Formula; Space group; Method; Remark; Result
orthorhombic Au1 Te2 Y1; Amm2; r2SCAN+SOC; The undoped crystal's own electrons and holes change the coefficient by 10 μV/K or more up to 10²¹ per cm³ at 300 K, up to 10²¹ at 600 K and up to 10²¹ at 900 K, and the second set's often at heavier doping and lower temperature too. Those values, of which some even have their sign reversed, hang on the overlap, and on giving electrons and holes the same relaxation time. r2SCAN can close a real gap. HSE06 gives these bands no gap; "undoped conductivity over relaxation time (c, 300 K) 3.0 ×10¹⁸ per Ω m s; undoped conductivity over relaxation time (c, 600 K) 3.1 ×10¹⁸ per Ω m s; undoped conductivity over relaxation time (c, 900 K) 3.4 ×10¹⁸ per Ω m s"
monoclinic Cu1 Ga1 S1 Se1; Cc; r2SCAN+SOC; The undoped crystal's own electrons and holes change the coefficient by 10 μV/K or more up to 10¹⁸ per cm³ at 900 K, and the second set's often at heavier doping and lower temperature too. Those values hang on the gap, and on giving electrons and holes the same relaxation time. r2SCAN usually makes a gap too narrow. HSE06 gives these bands a gap of 1.72 eV; "undoped conductivity over relaxation time (600 K) 0.00061 ×10¹⁸ per Ω m s; undoped conductivity over relaxation time (900 K) 0.023 ×10¹⁸ per Ω m s"